[RPBE//rev-vdW-DF2] decomposition of surface-bound BH2I to surface-bound BH2 and iodine adatom on Mo(321) (remark: no saddle was found on the path): peak energy of the proposed reaction pathway with respect to the adsorbed reactant = 0.00 eV, E_max of the proposed path vs. gas-phase reactant = -2.36 eV
[RPBE//rev-vdW-DF2] the reaction TaNCl2* → TaNCl* + Cl* on N-terminated ε-TaN(10-11) (remark: no saddle, as the path falls straight to the products): peak energy of the proposed reaction pathway with respect to the adsorbed reactant = 0.43 eV
[r²SCAN+rVV10//rev-vdW-DF2] dissociation of adsorbed Cu(CH3NC(CH3)NCH2) into adsorbed Cu and adsorbed CH3NC(CH3)NCH2 on Al-terminated θ-CuAl2(001) (remark: the same calculation in rev-vdW-DF2 missed its lab check; no saddle, as the path falls straight to the products): peak energy of the proposed reaction pathway with respect to the adsorbed reactant = 0.20 eV
[r²SCAN+rVV10//rev-vdW-DF2] the reaction SiHN(C(CH3)(NCH3))(CH3)* → SiN(C(CH3)(NCH3))(CH3)* + H* on Ru(10-11) (remark: the same calculation in rev-vdW-DF2 missed its lab check; no saddle, as the path falls straight to the products): peak energy of the proposed reaction pathway with respect to the adsorbed reactant = 0.36 eV
[RPBE//rev-vdW-DF2] surface reaction AlHI_ads → AlI_ads + H_ads on Al3Sc(111), Al/Sc termination (remark: no saddle, as the path falls straight to the products): peak energy of the proposed reaction pathway with respect to the adsorbed reactant = 0.38 eV
[optB88-vdW//rev-vdW-DF2] bond scission of adsorbed SiH2CH2CHCH2 that gives CH2CHCH2* and SiH2* on the Si-terminated (111) surface of NiSi2 (remark: the same calculation in rev-vdW-DF2 missed its lab check; no saddle, as the path falls straight to the products): peak energy of the proposed reaction pathway with respect to the adsorbed reactant = 1.05 eV
[optB88-vdW//rev-vdW-DF2] reaction CH2C* → CH2* + C* on Si-terminated hexagonal MoSi2(10-11) (remark: the same calculation in rev-vdW-DF2 missed its lab check; no saddle was found on the path): peak energy of the proposed reaction pathway with respect to the adsorbed reactant = 1.53 eV
[rev-vdW-DF2] reaction Co(CH3C(CH2)CH3)(tmeda)Cl* → Co(tmeda)Cl* + CH3C(CH2)CH3* on Al/Co-terminated CoAl(110), tmeda: tetramethylethylenediamine (remark: this method missed its lab check; a bond is so stretched that an adsorbate may be little more than its pieces; the barrier may be far too high, as the path may not begin at the reactant's lowest pose; no saddle, as the path falls straight to the products; further bonds break past the saddle): peak energy of the proposed reaction pathway with respect to the adsorbed reactant = 0.32 eV
[optB88-vdW//rev-vdW-DF2] H–I bond scission of HI* to H* + I* over the Al/Ni termination of NiAl(110) (remark: the same calculation in rev-vdW-DF2 missed its lab check; no saddle, as the path falls straight to the products): peak energy of the proposed reaction pathway with respect to the adsorbed reactant = 0.01 eV, E_max of the proposed path vs. gas-phase reactant = -0.39 eV
[optB88-vdW//rev-vdW-DF2] elementary step *Al(CH3CH(CH2)CH3)I → *Al(CH3CH(CH2)CH3) + *I on the Al termination of Al3Ta(110) (remark: the same calculation in rev-vdW-DF2 missed its lab check; no saddle was found on the path): peak energy of the proposed reaction pathway with respect to the adsorbed reactant = 0.35 eV
[RPBE//rev-vdW-DF2] the reaction WO2Br2* → WOBr2* + O* on W(110) (remark: a bond is so stretched that an adsorbate may be little more than its pieces; the barrier may be far too high, as the path may not begin at the reactant's lowest pose; no saddle, as the path falls straight to the products; further bonds break past the saddle): peak energy of the proposed reaction pathway with respect to the adsorbed reactant = 0.64 eV
[rev-vdW-DF2] the reaction MoO(NH)Cl3* → MoO(HCl)NCl2* on Mo/N-terminated β-Mo2N(001) (remark: this method missed its lab check; no saddle was found on the path; the top lies below the separated reactants or products): peak energy of the proposed reaction pathway with respect to the adsorbed reactant = 1.25 eV
[rev-vdW-DF2] decomposition of surface-bound AlH3Cl to surface-bound AlH2Cl and hydrogen adatom on Ir(111) (remark: this method missed its lab check; a bond is so stretched that an adsorbate may be little more than its pieces; no saddle was found on the path): peak energy of the proposed reaction pathway with respect to the adsorbed reactant = 0.14 eV
[r²SCAN+rVV10//rev-vdW-DF2] reaction Al(CH3CH(CH2)CH3)2(Me-amd)* → Al(CH3CH(CH2)CH3)2* + Me-amd* on Al-terminated RuAl(100), Me-amd: N,N'-dimethylacetamidinate (remark: the same calculation in rev-vdW-DF2 missed its lab check; no saddle was found on the path): peak energy of the proposed reaction pathway with respect to the adsorbed reactant = 0.42 eV, E_max of the proposed path vs. gas-phase reactant = -1.52 eV
[optB88-vdW//rev-vdW-DF2] bond scission of adsorbed Co(CO)(NO) that gives Co(NO)* and CO* on the Si-terminated (111) surface of CoSi2 (remark: the same calculation in rev-vdW-DF2 missed its lab check; no saddle, as the path falls straight to the products): peak energy of the proposed reaction pathway with respect to the adsorbed reactant = 0.81 eV
[rev-vdW-DF2] ligand loss from adsorbed Rh(cyclo[C(CH2)CHCHCHCH])(chd) to give Rh(chd)* and cyclo[C(CH2)CHCHCHCH]* on Rh(211), chd: 1,3-cyclohexadiene (remark: this method missed its lab check; a bond is so stretched that an adsorbate may be little more than its pieces; no saddle, as the path falls straight to the products): peak energy of the proposed reaction pathway with respect to the adsorbed reactant = 0.12 eV